According to BLYP, a Va<sub>O</sub><sup>×</sup> center (6-fold site) in a sheet of H<sub>2</sub>Cd<sub>2</sub>O<sub>3</sub> (calculated in a cell of 28 atoms) has an ionization energy of 1.98 eV.

At the HISS level, the (100) surface of GaAl4As2Sb3 [I-4m2] (8.4 Å film) shows an ionization energy of 5.49 eV.

According to PBEsol+D3(BJ), the (010) surface of Ga3Al2NP4 [Cm] (3.7 Å film) has an ionization energy of 5.81 eV.

According to r2SCAN, Bi<sub>2</sub>SO<sub>6</sub> (001) [C2/c, no. 15] (t<sub>film</sub> = 15.6 Å) has an ionization energy of 5.95 eV.

At the HISS+SOC level, the (100) surface of InAlO3 [Pnma] (10.5 Å film) shows an ionization energy of 8.33 eV.

According to HISS, a 2D form of Bi<sub>3</sub>SbS<sub>2</sub>Te<sub>4</sub> [Pm, no. 6] (2 ML) (remark: doubtful) has an ionization energy of 5.12 eV.

At the HISS+SOC level, BiK<sub>2</sub>Rb (11-20) [P-6m2, no. 187] (t<sub>film</sub> = 15.4 Å) (remark: doubtful: the k-mesh, or the interpolation on it, may be too coarse) shows an ionization energy of 2.67 eV.

According to HSE06, the (100) surface of Sc4GeO8 [C2/m] (10.1 Å film) has an ionization energy of 9.33 eV.

According to r2SCAN, GaSiO<sub>3</sub> (10-11) [P-31m, no. 162] (t<sub>film</sub> = 10.1 Å) has an ionization energy of 7.22 eV.

At the PBEsol level, a sheet of Bi3InSb2Te9 (remark: doubtful) shows an ionization energy of 5.16 eV.

According to HSE06+D3, a 2D form of Y<sub>2</sub>GeCl<sub>2</sub> [P-3m1, no. 164] (2 ML) has an ionization energy of 4.48 eV.

According to HSE06, EuLi<sub>2</sub>GeS<sub>4</sub> (100) [I-42m, no. 121] (t<sub>film</sub> = 13.0 Å) has an ionization energy of 5.93 eV.